CuSbF₆ in Fm3̄m, No. 225, neutral copper self-interstitial (Cuᵢ), calculated in a cell of 32 atoms by HSEsol → net spin magnetisation per cell 0.425 μB, largest single-site spin moment (m_max) 0.028 μB
Cd₂HgSTe₂ in I4̄m2, No. 119, neutral mercury-on-sulfur antisite defect (Hg_S), calculated in a cell of 30 atoms by TM (remark: doubtful) → net spin magnetisation per cell 0.138 μB, largest single-site spin moment (m_max) 0.012 μB